Computed values

formula  symmetry  system  functional  remark  result
TiSi  Pnma  Zn migration by the vacancy mechanism, on Si's site, paired with a vacancy of Si, axes b < c < a  DFT-r2SCAN  -  QTAIM (Bader) net atomic charge of Zn at the saddle point -1.02 e; μ(Zn) at the transition state 0.01 Bohr magnetons; saddle-point relaxation volume 7.8 Å³; closest Zn-Si contact in the saddle-point configuration 2.37 Å; closest Zn-Ti contact in the saddle-point configuration 2.58 Å
hydroxylated wurtzite ZnO(0001) surface with 5.6 OH per nm² in bridge sites  -  surface Zn atom (bonded to 3 O, and to Zn of the adsorbate; 1.4 Å below the adsorbate-free surface's top heavy atom) beside intact adsorbed ZnEt2, adsorbed at an areal density of 0.92/nm²  r²SCAN on r²SCAN+rVV10 geometries  the slab has an unscreened polarization field; at best metastable, as a reacted form is lower; a bond of the surface opens  initial-state Bader charge of Zn (no core hole) 1.21 e; Q$_{Bader}$ of Zn (final state, incl. core-hole charge) 1.76 e